First-principles data

monoclinic Ga$_{2}$O$_{3}$, O–Al complex (O$_{i}$–Al$_{Ga}$), q = 0, sites: Ga (6 O at 1.94–2.07 Å) and O (3 Ga at 1.84–1.94 Å) by DFT-r2SCAN → net Bader charge of one gallium atom located 4.2 Å from the centre of the defect 1.99 e
wurtzite GaN (space group P63mc), S on N's site next to a vacancy of N, charge 0, atom: Ga with 2 N at 1.96 to 1.97 Å, 1 S at 2.40 Å and 1 Ga at 2.47 Å, 1.7 Å from the defect by DFT-r2SCAN → net Bader charge on Ga in the ground state 0.94 e, change in Ga Bader charge relative to the perfect crystal -0.67 e
gallium arsenide (GaAs), Mo interstitial, charge state 0 by DFT-r2SCAN → average partial charge from Bader analysis of 4 gallium atoms 2.6 Å away from the defect center 0.61 e, average partial charge from Bader analysis of 6 arsenic atoms 2.9 Å away from the defect center -0.72 e, average partial charge from Bader analysis of 5 gallium atoms 4.7 Å away from the defect center 0.67 e, average partial charge from Bader analysis of 4 arsenic atoms 5.0 Å away from the defect center -0.64 e
bare amorphous InGaZnO4, surface Ga atom (bonded to 3 O, and to Cl of the adsorbate; 1.9 Å below the adsorbate-free surface's top heavy atom) beside reacted BCl3 (split into BCl2 (on O and Zn) and Cl (on Ga)), coverage 0.86 per nm² by r2SCAN on r2SCAN+rVV10 geometries (remark: one small patch, and a learned potential made the glass; other products may be lower) → Ga Bader charge (ground state) 1.79 e, final-state Bader charge of Ga, including the core-hole charge 2.16 e